Calculated properties

crystal, symmetry, system, theory, remark, result, expt.
Ta2NbC3, P-3m1, -, DFT (PBEsol), -, volume 11.0 Å³/atom, -
monoclinic ordered GeS₀.₅Se₀.₅, "P2₁/m, #11", -, rev-vdW-DF2, -, hole mass (harmonic mean over directions) 0.474 m_e, -
C40 NbSi₂, "P6₂22, #180", "(0001) surface plane, slab thickness = 10.9 Å", r2SCAN meta-GGA, -, work function 4.06 eV, NbSi2 (P6222): work function = 4.2 eV
cubic Cu, "Fm3̄m, #225", "palladium at a substitutional site, 1 of 27 replaced", DFT (PBE), -, lattice constant a 3.650 Å; mean distance from the doped site to its 12 nearest neighbours 2.609 Å; change in volume per atom 1.266 %, -
hexagonal Mo₃CrN₄, "P6̄m2, #187", "neutral chromium antisite on the molybdenum site (site 1 of 2), relative to the pure elements, supercell of 32 atoms", SevenNet-0 (machine-learned potential), -, formation energy 0.03 eV, -
fcc Y, Fm-3m, -, r2SCAN meta-GGA, -, bulk modulus 38 GPa, Y (P63/mmc): bulk modulus = 41 GPa (298 K)
L12 TaCo₃, -, -, DFT (PBEsol), -, formation energy -0.28 eV/atom, -
triclinic Cs₂SiSe₄, "P1̄, #2", "aluminum substituting for silicon, 1 of 4 replaced", PBEsol+D3(BJ), doubtful: it includes the strain energy of another functional's geometry, substitution energy 0.28 eV, -
orthorhombic ordered Sn₀.₇₅Ge₀.₂₅O₂, "Cmmm, #65", "neutral interstitial hydrogen, simulation box of 24 atoms", DFT (PBE), -, computed widest gap near the Fermi level 1.145 eV; computed gap between filled and empty levels 0.000 eV, -
ZrTiN2Cl2, P2/m, "sheet, 1 layer", LDA+U, -, ionization potential 6.96 eV, -
fluorite SrF₂, "Fm3̄m, #225", -, DFT (PBE), -, formation energy -4.14 eV/atom, formation enthalpy = -1216.3 kJ/mol (298 K)
tetragonal TiNbCN, "P4/mmm, #123", "(110) surface plane, slab thickness = 4.3 Å", DFT (PBEsol), -, mean distance to the nearest neighbour 2.076 Å; distance between the film's outermost nuclei 2.289 Å; shortest distance between two atoms 2.017 Å, -